Calculated properties

a w-Al0.67Sc0.33N(0001) capacitor (Pt(111) electrodes, shorted, V = 0) (8 cation planes thick, ordered alloy with zigzag chains of the rarer cation, fcc Pt strained to fit the film, single domain, with 1/3 O added for each outermost cation at its top interface, polarized away from the top interface, planes counted from the interface that the polarization points away from) was studied in r2SCAN+rVV10 (remark: not checked against measurements; an interface reacted), where its LDOS at EF (cation plane 1) equals 0.018 per eV per cation, its LDOS at EF (cation plane 2) equals 0.0017 per eV per cation, its LDOS at EF (cation plane 3) equals 0.00018 per eV per cation, its LDOS at EF (cation plane 4) equals 4.4e-05 per eV per cation, its LDOS at EF (cation plane 5) equals 0.00027 per eV per cation and its LDOS at EF (cation plane 6) equals 0.00069 per eV per cation. Within RPBE-D3//r2SCAN+rVV10, HCOOH adsorbed on Si0.5Ge0.5(100), with OH on each dimer's Si and H on its Ge, on alternate sides of the row (coverage 0.82 per nm², intact) (remark: not checked against measurements; one random arrangement of the alloy) is found to have an Ead (negative values indicate attraction to the surface) of -0.68 eV. MgCp2 adsorbed on bare monoclinic HfO2(-111) (coverage 0.76 per nm², intact) was studied in r2SCAN+rVV10 (remark: partly dissociated, with a bond stretched by over 18%), where its shortest interfacial C-Hf bond, adsorbate C to substrate Hf equals 2.57 angstrom, its shortest interfacial Mg-O bond, adsorbate Mg to substrate O equals 1.92 angstrom, its largest Δd(Mg-C) on adsorption equals 1.538 angstrom and its largest change in C-C bond length on adsorption equals -0.020 angstrom. the Langmuir–Hinshelwood step MoO2Br2* + Si* → MoO2Br* + SiBr* on Si-precovered (8.9 Si per nm²), Si-terminated Mo3Si(110) (1.35 nm² cell) was studied in optB88-vdW//rev-vdW-DF2 (remark: the same calculation in rev-vdW-DF2 missed its lab check on clean surfaces' barriers; the surface itself rearranges; only an estimate, as no saddle converged), where its reaction barrier referenced to the separately adsorbed reactants equals 0.11 eV and its change in transition-state energy from the clean surface, with both energies relative to the gas equals 0.01 eV. a Ga DB (N_3 back-bonds) with added H near the HfO2/GaN(0001) interface (0.7 Å into the GaN from interface 1, the Ga face, (0001), of GaN against HfO2) was studied in HISS (remark: one site in one model; a lower structure may be missing; not checked against measurements), where its H removal energy referenced to the free atom at EF = (Ec + Ev)/2 of GaN (positive if bound) equals 2.27 eV and its binding energy relative to an isolated H atom with the Fermi level at the conduction band minimum of GaN (positive = bound) equals 3.38 eV. Within RPBE, cubic columbium carbide (NbC) (Fm-3m) (in tension along [110], other stresses relaxed) (remark: the same calculation in r2SCAN missed its lab check; in r2SCAN an instability sets in before the peak) is found to have an ideal tensile strength σ_ideal at the first Cauchy stress maximum of 54.6 GPa. N_i near the a-Al2O3/a-InGaZnO4 interface (1.1 Å into the amorphous InGaZnO4 from interface 1, bonded to 1 Ga + 2 O at charge +3, bonded to 1 Al + 1 Ga + 1 O + 1 Zn at charge -1, Fermi level at the VBM of amorphous InGaZnO4, against N2 molecules) was studied in hybrid DFT (HSE06) (remark: one site in one model; not checked against measurements), where its E_f (q = +2) equals -1.17 eV, its E_f (q = 0) equals 2.97 eV and its E_f (q = -1) equals 5.59 eV. Within transition-state theory with Eckart tunneling on PW6B95-D3(BJ)//ωB97X-D3(BJ), the gas-phase abstraction Si(CH3)3(N(CH3)2) + NH2 → Si(CH3)3(N(CH2)(CH3)) + NH3 is found to have a log₁₀ of the rate coefficient in cm³ molecule⁻¹ s⁻¹ at 100 °C in the high-pressure limit of -13.4, a log₁₀ of the rate coefficient in cm³ molecule⁻¹ s⁻¹ at 200 °C in the high-pressure limit of -13.4, a log₁₀ of the rate coefficient in cm³ molecule⁻¹ s⁻¹ at 300 °C in the high-pressure limit of -13.3 and a log₁₀ of the rate coefficient in cm³ molecule⁻¹ s⁻¹ at 400 °C in the high-pressure limit of -13.3. Within r2SCAN+rVV10//rev-vdW-DF2, loss of CH3 from adsorbed Nb(CH3)3Cl2, giving Nb(CH3)2Cl2* and CH3*, on Si-terminated NbSi2(10-12) already carrying 3.3 N(CH3)2 per nm² (1.53 nm² cell) (remark: the same calculation in rev-vdW-DF2 missed its lab check on clean surfaces' barriers; the layer rearranges into a higher form than its reference, and a lower one may exist; the search may have missed a lower arrangement of the layer) is found to have an activation energy from the adsorbed reactant of 0.21 eV, a transition-state energy relative to the gas-phase reactant of -0.73 eV and a change in transition-state energy from the clean surface, with both energies relative to the gas of 0.78 eV. an interstitial H atom close to the interface of a-Al2O3 with bixbyite-type In2O3(001) (4.9 Å into the amorphous Al2O3 from interface 2, bonded to 1 O at charge +1, bonded to 2 Al at charge -1) was studied in DFT (r2SCAN) (remark: one site in one model; one charge is only metastable; the same calculation in HSE06 missed its lab check), where its thermodynamic charge transition level ε(+1/0) above the valence-band maximum of bixbyite In2O3 equals 4.45 eV. Within ωB97M-V/SMD//B3LYP-D4, the reaction of Si(OH)3-OH with H3PO4 in water that breaks the Si-O bond (1 further explicit water, etchant at 1 mol/L, an alternative to the lowest path found, associative path) (remark: this method missed its lab check) is found to have a Gibbs free energy barrier at 25 °C (largest rise from the reactants or any preceding minimum) of 59.7 kJ/mol. Ag on Zr's site in monoclinic ZrO2 (P21/c) (net spin 0 μB at charge -1 and 1 μB at charge -2) was studied in HISS + one-dimensional multiphonon theory with HSE06 coupling (remark: the host also self-traps holes; other routes probably dominate; such values missed their lab check badly, and real capture can be far faster), where its direct MPE hole capture cross section at 300 K (initial charge -2) equals 4.7e-17 cm². Within DFT (r2SCAN), interstitial C in MoP (P-6m2) (most stable site, C next to 3 Mo and 6 P) is found to have a nearest C–Mo separation of 2.01 angstrom, a nearest C–P separation of 2.51 angstrom and a shortest distance from C to any Mo site of the undistorted host lattice of 1.87 angstrom. The band of the Si-O stretch of OH bonded to Si (mixed with the motion of the slab's own bonds; bend of OH bonded to Si; the higher in wavenumber of 2 such; 6 modes per cell) at the reacting site before the step O-MoOCl3* + H2O → O-MoOCl2(OH)* + HCl (earlier: MoOCl4 binds at O-H and loses Cl as HCl) on OH-terminated α-cristobalite SiO2(101) with 4.9 single Si-OH groups per nm² (1.6 nm² cell) was studied in r2SCAN+rVV10, where its average length of the bonds undergoing the stretching vibration equals 1.622 angstrom, its interatomic force constant along the bond axis, from the Cartesian Hessian equals 27.7 eV/Å² and its assigned motion's contribution to the vibrational band equals 56 %. Within PW6B95-D3(BJ)//ωB97X-D3(BJ), the gas-phase formation of NbH4F and HF from NbH3F2 and H2 by protonolysis (remark: the same calculation in ωB97M-V missed its lab check on transition metals' reaction enthalpies) is found to have an enthalpy of reaction at 298 K of 220.2 kJ/mol. Within LAK on r2SCAN geometries, a Ga atom (bonded to 4 O; 3.57 Å from the defect) at an O vacancy with one H 3.1 Å away (charge -1; as H on metal; the missing O was bonded to 2 Ga and 1 Zn; the metals nearest to the vacant site are In at 1.8 Å, Zn at 2.1 Å, Ga at 2.7 Å, In at 3.0 Å and Ga at 3.1 Å) in amorphous In-Ga-Zn oxide (In:Ga:Zn = 1:1:2) (remark: such values missed their lab check; a learned potential made the glass; it may ionize in a larger cell; metals trap two of the electrons, and in HSE06 such forms are almost never as stable as charge +1) is found to have a C_Q (e²qQ/h) of ⁷¹Ga of 20.7 MHz. Within optB88-vdW on rev-vdW-DF2 geometries, an ordered monolayer of the carboxylic acid C12H25NO2 (R-COOH → RCOO* + H*, R = 11-aminoundecyl, H* on a surface anion) on clean GaN(10-10) (remark: this kind of calculation missed its lab check) is found to have a grafting density giving the lowest per-molecule energy (of 2.43, 3.04 and 4.06) of 3.04 molecules/nm². An O atom (bonded to 4 In; to 3 In without the defect; 3.42 Å from the defect) at interstitial H (charge -1; as a hydroxyl; nearest metals Zn at 2.4 Å, In at 2.6 Å, In at 2.6 Å, In at 2.7 Å and In at 2.9 Å) in amorphous In-Zn-O with In:Zn = 5:1 was studied in HSE06 on r2SCAN geometries (remark: such values missed their lab check; a learned potential made the glass; metals trap two of the electrons, and in HSE06 such forms are almost never as stable as charge +1; includes a lasting rearrangement of the glass; the sign means little, as η is near 1), where its C_Q(¹⁷O) equals 2.73 MHz. Within rev-vdW-DF2, substitutional B at the Ti site 5.1 Å below the Si/Ti-terminated TiSi(210) surface (axes b < c < a, B relaxes off the site) is found to have a vertical offset of B above the highest atoms of the clean substrate of -4.24 angstrom, a distance of B from the ideal lattice position of 1.71 angstrom, a nearest-neighbor B–Si distance of 2.07 angstrom, a nearest-neighbor B–Ti distance of 2.23 angstrom, a net Bader charge of B of -1.42 e and a maximum host-atom displacement Δr_max of 0.28 angstrom. Within DFT (r2SCAN), an O atom (bonded to 3 Ga; 2.76 Å from the defect) at an O vacancy (charge 0; the missing O was bonded to 3 Ga; nearest metals Ga at 1.6 Å, Ga at 1.7 Å, Ga at 2.1 Å, Zn at 2.8 Å and Ga at 3.0 Å) in amorphous Ga-Zn-O with Ga:Zn = 5:1 (remark: such values missed their lab check; a learned potential made the glass) is found to have a C_Q(¹⁷O) of 4.02 MHz and a η (EFG) of 0.67. Within HSE06-D3(BJ)//r2SCAN+rVV10, the etch step (*Ge)2(*GeI)GeI + I(g) → (*Ge)2GeI2 + *GeI• (I• breaking the Ge-Ge dimer bond) on Ge(100)(2×1)-I, one I atop each dimer atom (1.28 nm² cell) (remark: this method missed its lab check on barriers; a barrierless path may exist; its electronic state is in doubt; semilocal DFT tends to lower or remove radicals' barriers; the product isn't quite the equation's) is found to have a reverse barrier height referenced to an intermediate of 0.60 eV. Within r2SCAN molecular dynamics, the recoil ejection of O from the surface of initially clean Cu(111) with 9.1 O atoms added per nm² (kick along the outward normal to the O atom, which has 4 O-Cu bonds to the surface and lies 1.45 Å below the highest atom, 0.66 nm² cell at 0 K, one trajectory after a recoil of 7.426 eV) is found to have a magnetization integrated over the atomic spheres of the O at 57.93 fs of 1.33 Bohr magnetons, a magnetization integrated over the atomic spheres of the O at 70.76 fs of 1.39 Bohr magnetons and a magnetization integrated over the atomic spheres of the O at 86.72 fs of 1.42 Bohr magnetons. Within rev-vdW-DF2, the reaction Rh(acac)3* → Rh(CH3C(O)CHC(CH2)O)(acac)2* + H* on Rh(111) precovered with 3.2 C2H5 per nm² (1.57 nm² cell, acac: acetylacetonate) is found to have a TS C···H distance (bond cleavage) of 1.43 angstrom, a TS imaginary mode frequency with a frozen slab (absolute value) of 761 cm⁻¹, a Bader charge on the adsorbate in the transition state (net) of -0.74 e and a ZPE correction to Ea,fwd of -0.15 eV. An In atom (bonded to 6 O at 2.14 to 2.40 Å) in amorphous In-Zn-O with In:Zn = 2:1 (defect-free, quenched sample 7) was studied in r2SCAN with semicore states (remark: such values missed their lab check, which had only other elements; a learned potential made the glass), where its ¹¹⁵In NQCC (C_Q) equals 189 MHz.